According to r²SCAN+rVV10, cubic Cd-Sn-Bi compound CdSnBi₂ [Fm-3m, #225] has a partial DOS of Cd 4d states at EF per eV and Cd atom of 0.007, a partial DOS of Sn 5s states at EF per eV and Sn atom of 0.068, a partial DOS of Sn 5p states at EF per eV and Sn atom of 0.32, a partial DOS of Bi 6s states at EF per eV and Bi atom of 0.020 and a partial DOS of Bi 6p states at EF per eV and Bi atom of 0.59.
At the r²SCAN+rVV10 level, rhombohedral potassium americium sulfide KAmS₂ [R-3m, #166] shows a partial DOS of Am 6d states at EF per eV and Am atom of 0.046, a partial DOS of Am 5f states at EF per eV and Am atom of 1.73 and a partial DOS of S 3p states at EF per eV and S atom of 0.24.
According to DFT-r2SCAN, tetragonal Rh-Zn-In compound Rh₅Zn₄In [P4/mmm, #123] has a partial DOS of Rh 4d states at EF per eV and Rh atom of 0.61, a partial DOS of Zn 3d states at EF per eV and Zn atom of 0.020, a partial DOS of In 5s states at EF per eV and In atom of 0.022 and a partial DOS of In 5p states at EF per eV and In atom of 0.15.
At the DFT-r2SCAN level, monoclinic Mg-Zn compound Mg₇Zn₅ [C2/m, #12] shows a partial DOS of Zn 3d states at EF per eV and Zn atom of 0.005.
At the DFT-r2SCAN level, orthorhombic Mo₅SiP₂ [Immm, #71] shows a partial DOS of Mo 4d states at EF per eV and Mo atom of 0.83, a partial DOS of Si 3p states at EF per eV and Si atom of 0.13 and a partial DOS of P 3p states at EF per eV and P atom of 0.066.
According to DFT-r2SCAN, rhombohedral Sc-Au-Sn compound Sc₄Au₃Sn [R-3m, #166] has a partial DOS of Sc 3d states at EF per eV and Sc atom of 0.65, a partial DOS of Au 5d states at EF per eV and Au atom of 0.075, a partial DOS of Sn 5s states at EF per eV and Sn atom of 0.011 and a partial DOS of Sn 5p states at EF per eV and Sn atom of 0.23.
At the DFT-r2SCAN level, hexagonal iridium aluminum silicide IrAl₆Si₂ [P-62m, #189] shows a partial DOS of Ir 5d states at EF per eV and Ir atom of 0.11, a partial DOS of Al 3p states at EF per eV and Al atom of 0.11 and a partial DOS of Si 3p states at EF per eV and Si atom of 0.13.
At the DFT-r2SCAN level, MgZrCdTl [Pmmm] shows a partial DOS of Zr 4d states at EF per eV and Zr atom of 1.12, a partial DOS of Cd 4d states at EF per eV and Cd atom of 0.011, a partial DOS of Tl 6s states at EF per eV and Tl atom of 0.004 and a partial DOS of Tl 6p states at EF per eV and Tl atom of 0.16.
According to DFT-r2SCAN, Zr10CrSb4As [I422] has a partial DOS of Zr 4d states at EF per eV and Zr atom of 0.88, a partial DOS of Cr 3d states at EF per eV and Cr atom of 0.89, a partial DOS of Sb 5s states at EF per eV and Sb atom of 0.012, a partial DOS of Sb 5p states at EF per eV and Sb atom of 0.11, a partial DOS of As 4s states at EF per eV and As atom of 0.019 and a partial DOS of As 4p states at EF per eV and As atom of 0.095.
At the DFT-r2SCAN level, rhombohedral Ag-Zn-Ga compound Ag₈ZnGa₆ [R-3, #148] shows a partial DOS of Ag 4d states at EF per eV and Ag atom of 0.048, a partial DOS of Zn 3d states at EF per eV and Zn atom of 0.003, a partial DOS of Ga 4s states at EF per eV and Ga atom of 0.070 and a partial DOS of Ga 4p states at EF per eV and Ga atom of 0.37.
According to DFT-r2SCAN, Y2Cu4InGa3 [P-4m2] has a partial DOS of Y 4d states at EF per eV and Y atom of 0.82, a partial DOS of Cu 3d states at EF per eV and Cu atom of 0.12, a partial DOS of In 5s states at EF per eV and In atom of 0.033, a partial DOS of In 5p states at EF per eV and In atom of 0.31, a partial DOS of Ga 4s states at EF per eV and Ga atom of 0.032 and a partial DOS of Ga 4p states at EF per eV and Ga atom of 0.45.
According to DFT-r2SCAN, monoclinic lanthanum rhodium carbide La₈Rh₂C [C2/m, #12] has a partial DOS of La 5d states at EF per eV and La atom of 0.89, a partial DOS of La 4f states at EF per eV and La atom of 0.084, a partial DOS of Rh 4d states at EF per eV and Rh atom of 0.23 and a partial DOS of C 2p states at EF per eV and C atom of 0.24.
According to DFT-r2SCAN, tetragonal V-W-Ru compound V₅WRu₄ [P4/mmm, #123] has a partial DOS of V 3d states at EF per eV and V atom of 1.18, a partial DOS of W 5d states at EF per eV and W atom of 0.22 and a partial DOS of Ru 4d states at EF per eV and Ru atom of 0.52.
At the DFT-r2SCAN level, orthorhombic Ba-Pd-Al compound Ba₃Pd₄Al₄ [Immm, #71] shows a partial DOS of Ba 5d states at EF per eV and Ba atom of 0.28, a partial DOS of Pd 4d states at EF per eV and Pd atom of 0.11 and a partial DOS of Al 3p states at EF per eV and Al atom of 0.49.
At the DFT-r2SCAN level, hexagonal La-Y-Ni-Sn compound LaYNi₄Sn₂ [P-6m2, #187] shows a partial DOS of La 5d states at EF per eV and La atom of 0.86, a partial DOS of La 4f states at EF per eV and La atom of 0.076, a partial DOS of Y 4d states at EF per eV and Y atom of 0.48, a partial DOS of Ni 3d states at EF per eV and Ni atom of 0.54, a partial DOS of Sn 5s states at EF per eV and Sn atom of 0.019 and a partial DOS of Sn 5p states at EF per eV and Sn atom of 0.55.
At the DFT-r2SCAN level, tetragonal potassium rhodium phosphide KRh₂P₂ [I4/mmm, #139] shows a partial DOS of Rh 4d states at EF per eV and Rh atom of 0.30 and a partial DOS of P 3p states at EF per eV and P atom of 0.30.
At the DFT-r2SCAN level, rhombohedral In-Sn compound In₃Sn₂ [R-3m, #166] shows a partial DOS of In 5s states at EF per eV and In atom of 0.14, a partial DOS of In 5p states at EF per eV and In atom of 0.31, a partial DOS of Sn 5s states at EF per eV and Sn atom of 0.092 and a partial DOS of Sn 5p states at EF per eV and Sn atom of 0.43.
According to r²SCAN+rVV10, monoclinic francium platinum phosphide FrPtP [P2₁/c, #14] has a partial DOS of Pt 5d states at EF per eV and Pt atom of 0.16 and a partial DOS of P 3p states at EF per eV and P atom of 0.30.
At the DFT-r2SCAN level, Ag4ZnF7 [C2/m] shows a partial DOS of Ag 4d states at EF per eV and Ag atom of 0.80, a partial DOS of Zn 3d states at EF per eV and Zn atom of 0.020 and a partial DOS of F 2p states at EF per eV and F atom of 0.21.
According to r²SCAN+rVV10, monoclinic Cu₂GeTe₂ [C2/c, #15] has a partial DOS of Cu 3d states at EF per eV and Cu atom of 0.007, a partial DOS of Ge 4s states at EF per eV and Ge atom of 0.00, a partial DOS of Ge 4p states at EF per eV and Ge atom of 0.012, a partial DOS of Te 5s states at EF per eV and Te atom of 0.001 and a partial DOS of Te 5p states at EF per eV and Te atom of 0.019.
According to DFT-r2SCAN, orthorhombic scandium hafnium gallium germanide ScHfGaGe₃ [Amm2, #38] has a partial DOS of Sc 3d states at EF per eV and Sc atom of 0.62, a partial DOS of Hf 5d states at EF per eV and Hf atom of 0.55, a partial DOS of Ga 4s states at EF per eV and Ga atom of 0.039, a partial DOS of Ga 4p states at EF per eV and Ga atom of 0.28, a partial DOS of Ge 4s states at EF per eV and Ge atom of 0.024 and a partial DOS of Ge 4p states at EF per eV and Ge atom of 0.20.
According to DFT-r2SCAN, hexagonal W-Co compound WCo [P6₃/mmc, #194] has a partial DOS of W 5d states at EF per eV and W atom of 0.44 and a partial DOS of Co 3d states at EF per eV and Co atom of 0.58.
At the DFT-r2SCAN level, tetragonal neodymium iridium phosphide NdIrP [I4₁md, #109] shows a partial DOS of Nd 5d states at EF per eV and Nd atom of 0.53, a partial DOS of Ir 5d states at EF per eV and Ir atom of 0.57 and a partial DOS of P 3p states at EF per eV and P atom of 0.37.
At the DFT-r2SCAN level, Y2Au4CdIn [P4/mmm] shows a partial DOS of Y 4d states at EF per eV and Y atom of 0.90, a partial DOS of Au 5d states at EF per eV and Au atom of 0.083, a partial DOS of Cd 4d states at EF per eV and Cd atom of 0.008, a partial DOS of In 5s states at EF per eV and In atom of 0.036 and a partial DOS of In 5p states at EF per eV and In atom of 0.55.